Calculated properties

formula, case, method, remark, "overall reaction energy, normalized per atom removed [eV]"
BaF₂(111), "reaction Ba* + 2 F* + NH3(g) → Ba vacancy + BaF2(NH3)(g) at a top Ba atom (originally bonded to 7 F), 1.48 nm² cell", RPBE//r²SCAN+rVV10, not checked against measurements, 3.80
"ZrO₂(1̄11) (monoclinic, fluorinated surface, 18.0 F/nm²)", "reaction Zr* + 4 F* + 2 Hacnac(g) → Zr vacancy + ZrF2(acnac)2(g) + 2 HF(g) (acnac = 4-iminopent-2-en-2-olate) at a top Zr atom (originally bonded to 6 F; already out on the surface, 6.4 Å from its lattice site), in a rebuilt form of the surface, 1.33 nm² cell", RPBE//r²SCAN+rVV10, "r2SCAN+rVV10 missed its lab check on which materials etch; the surface has many rebuilt forms, and lower ones may exist; the surface is metastable, as it has a lower form", 1.53
SrF₂(111), "reaction Sr* + 2 F* + 2 NH3(g) → Sr vacancy + SrF2(NH3)2(g) at a top Sr atom (originally bonded to 7 F), 1.29 nm² cell", HSE06-D3(BJ)//r²SCAN+rVV10, not checked against measurements, 5.01
CuCl(110), "reaction Cu* + Cl* + dmpe(g) → Cu vacancy + CuCl(dmpe)(g) (dmpe = 1,2-bis(dimethylphosphino)ethane) at a top Cu atom (originally bonded to 3 Cl), 1.60 nm² cell", HSE06-D3(BJ)//r²SCAN+rVV10, "not checked against measurements; the whole slab distorted, so it may not be the real surface", 0.26